Computed values

crystal; system; theory; remark; bond distance R(W–O) [Å]; d_min(W–Cl) [Å]; largest bond length d(W–Cl) [Å]; length of the W-O bond to the substrate [Å]; height above the topmost non-hydrogen atom of the adsorbate-free surface [Å]
bare α-Al2O3(0001); W atom (bonded to O and 4 Cl, and to O of the surface) of intact adsorbed WOCl4, coverage 0.73 per nm²; r²SCAN+rVV10; "partly dissociated, with a bond stretched by over 18%; at best metastable, as a reacted form is lower; a bond of the surface opens"; 1.74; 2.27; 2.77; 1.81; 2.5